Computed values

Formula & Case & Functional & Remark & Change in the interfacial barrier E$_C$ − E$_F$ on ferroelectric switching (P away from minus toward the electrode) [eV] \\
\hline
tetragonal KNbO$_3$(001) thin film (space group P4mm) with silver (001) top and bottom electrodes shorted together & 17 cation planes thick, ending in KO, fcc Ag strained to fit the film, abrupt single-domain model & PBEsol on r²SCAN+rVV10 geometries & the same calculation in r2SCAN+rVV10 missed its lab check; sensitive to the k-mesh; carriers spilled into the film in r2SCAN+rVV10, so barriers and fields reflect a pinned band edge, not the interface; includes any change in the interface's bonding & 0.63 \\
wurtzite-type AlN(0001) layer contacted on both sides by grounded VN(110) electrodes & 8 cation planes thick, rock-salt VN strained to fit the film, abrupt single-domain model & PBEsol with a finer k-mesh on r²SCAN+rVV10 geometries & the same calculation in r2SCAN+rVV10 missed its lab check; the electrode is strained by up to 7.3%; an electrode reconstructed; includes any change in the interface's bonding & 0.46 \\
a shorted capacitor of wurtzite Al0.67Sc0.33N (0001) between W(110) electrodes & 8 cation planes thick, ordered alloy with zigzag chains of the rarer cation, bcc W strained to fit the film, abrupt single-domain model & TASK on r²SCAN+rVV10 geometries & the same calculation in r2SCAN+rVV10 missed its lab check; includes any change in the interface's bonding & -0.55 \\
a shorted capacitor of polar (Pca21) ZrO2 (001) between W(110) electrodes & 6 cation planes thick, bcc W strained to fit the film, abrupt single-domain model, polarization counted from cubic fluorite & TASK on r²SCAN+rVV10 geometries & the same calculation in r2SCAN+rVV10 missed its lab check; the film is so thin that its interfaces distort its middle; includes any change in the interface's bonding & -0.19 \\
shorted parallel-plate capacitor made of (0001)-oriented WZ Al$_{0.67}$Sc$_{0.33}$N and (001)-oriented, cobalt-terminated CoAl electrodes & 8 cation planes thick, ordered alloy with zigzag chains of the rarer cation, CsCl-type CoAl strained to fit the film, abrupt single-domain model & PBEsol on r²SCAN+rVV10 geometries & the same calculation in r2SCAN+rVV10 missed its lab check; sensitive to spin; includes any change in the interface's bonding & 1.03 \\
a shorted capacitor of wurtzite Al0.67Sc0.33N (0001) between N-ended ZrN(111) electrodes & 8 cation planes thick, ordered alloy with zigzag chains of the rarer cation, rock-salt ZrN strained to fit the film, abrupt single-domain model & PBEsol on r²SCAN+rVV10 geometries & the same calculation in r2SCAN+rVV10 missed its lab check; an electrode reconstructed; includes any change in the interface's bonding & 0.70 \\
shorted parallel-plate capacitor made of (0001)-oriented WZ Zn$_{0.67}$Mg$_{0.33}$O and (111)-oriented, nitrogen-terminated TiN electrodes & 8 cation planes thick, ordered alloy with zigzag chains of the rarer cation, rock-salt TiN strained to fit the film, abrupt single-domain model & PBEsol on r²SCAN+rVV10 geometries & the same calculation in r2SCAN+rVV10 missed its lab check; the electrode is strained by up to 6.1%; an electrode reconstructed; a band edge is near the Fermi level in r2SCAN+rVV10, so carriers may spill into the film; includes any change in the interface's bonding & -0.69 \\
short-circuited LaNiO$_3$(001)/wurtzite AlN(0001)/LaNiO$_3$(001) capacitor with LaO-terminated electrodes & 8 cation planes thick, cubic perovskite LaNiO3 strained to fit the film, abrupt single-domain model & spin-polarized r²SCAN+rVV10 on geometries relaxed without spin & the same calculation in r2SCAN+rVV10 missed its lab check; an electrode reconstructed; a band edge is near the Fermi level in r2SCAN+rVV10, so carriers may spill into the film; includes any change in the interface's bonding & 4.45 \\
tetragonal PbTiO$_3$(001) film (space group P4mm) between two short-circuited SrO-terminated SrRuO$_3$(001) electrodes & 17 cation planes thick, ending in TiO2, cubic perovskite SrRuO3 strained to fit the film, abrupt single-domain model, with Hf in place of all the outermost cations at its top interface, at the bottom electrode & PBEsol on r²SCAN+rVV10 geometries & the same calculation in r2SCAN+rVV10 missed its lab check; sensitive to spin; a band edge is near the Fermi level in r2SCAN+rVV10, so carriers may spill into the film; carriers spilled into the film in r2SCAN+rVV10, so barriers and fields reflect a pinned band edge, not the interface; includes any change in the interface's bonding & 1.64 \\
tetragonal PbTiO$_3$(001) thin film (space group P4mm) with copper (001) top and bottom electrodes shorted together & 17 cation planes thick, ending in PbO, fcc Cu strained to fit the film, abrupt single-domain model & RPBE on r²SCAN+rVV10 geometries & the same calculation in r2SCAN+rVV10 missed its lab check; the electrode is strained by up to 8.7%; a band edge is near the Fermi level in r2SCAN+rVV10, so carriers may spill into the film; includes any change in the interface's bonding & 1.05 \\
a shorted capacitor of wurtzite Ga0.67Sc0.33N (0001) between Ti-ended TiN(111) electrodes & 8 cation planes thick, ordered alloy with zigzag chains of the rarer cation, rock-salt TiN strained to fit the film, single domain & PBEsol with a finer k-mesh on r²SCAN+rVV10 geometries & the same calculation in r2SCAN+rVV10 missed its lab check; an interface reacted; includes any change in the interface's bonding & 0.67 \\
a shorted capacitor of tetragonal (P4mm) BaTiO3 (001) between RuO2-ended SrRuO3(001) electrodes & 17 cation planes thick, ending in BaO, at -2% biaxial strain, cubic perovskite SrRuO3 strained to fit the film, abrupt single-domain model & TASK on r²SCAN+rVV10 geometries & the same calculation in r2SCAN+rVV10 missed its lab check; sensitive to spin; carriers spilled into the film in r2SCAN+rVV10, so barriers and fields reflect a pinned band edge, not the interface; includes any change in the interface's bonding & 1.45 \\
a shorted capacitor of wurtzite Al0.67Sc0.33N (0001) on Pt(111) and under Ti-ended TiN(111) & 8 cation planes thick, ordered alloy with zigzag chains of the rarer cation, fcc Pt and rock-salt TiN strained to fit the film, abrupt single-domain model, at the bottom electrode & TASK on r²SCAN+rVV10 geometries & the same calculation in r2SCAN+rVV10 missed its lab check; the top electrode is strained by up to 5.6%; includes any change in the interface's bonding & -0.37 \\
a shorted capacitor of polar (Pca21) Hf0.5Zr0.5O2 (111) between Rh(111) electrodes & 8 cation planes thick, ordered alloy, fcc Rh strained to fit the film, abrupt single-domain model, polarization counted from cubic fluorite & RPBE on r²SCAN+rVV10 geometries & the same calculation in r2SCAN+rVV10 missed its lab check; includes any change in the interface's bonding & -0.10 \\
shorted parallel-plate capacitor made of (0001)-oriented WZ AlN and (111)-oriented, silicon-terminated NiSi$_2$ electrodes & 8 cation planes thick, fluorite-type NiSi2 strained to fit the film, abrupt single-domain model & PBEsol on r²SCAN+rVV10 geometries & the same calculation in r2SCAN+rVV10 missed its lab check; the electrode is strained by up to 5.8%; an electrode reconstructed; includes any change in the interface's bonding & -0.90 \\
a shorted capacitor of wurtzite Zn0.67Mg0.33O (0001) between Ta-ended TaN(111) electrodes & 8 cation planes thick, ordered alloy with zigzag chains of the rarer cation, rock-salt TaN strained to fit the film, single domain & PBEsol on r²SCAN+rVV10 geometries & the same calculation in r2SCAN+rVV10 missed its lab check; an interface reacted; carriers spilled into the film in r2SCAN+rVV10, so barriers and fields reflect a pinned band edge, not the interface; includes any change in the interface's bonding & 0.42 \\